Computed values

MgCu2SiTe3S in Cm by r²SCAN+rVV10 => net spin moment 0.00 μB per atom
Al2SrF8 in Cmmm by r²SCAN+rVV10 => net spin moment 0.00 μB per atom
Sn2Ti in P4/mmm by r²SCAN => net spin moment 0.00 μB per atom
CuO2 in Pnnm by r²SCAN+U => net spin moment 0.00 μB per atom
HfRu2Se6 in Pbca by r²SCAN+rVV10 => net spin moment 0.00 μB per atom
Ca4SiO2 in I4/mmm by r²SCAN (remark: the magnetic order is undecided) => net spin moment 0.04 μB per atom
Sr2AgF7 in I4/mcm by r²SCAN => net spin moment 0.00 μB per atom
Sn6Ca in R-3m by r²SCAN => net spin moment 0.00 μB per atom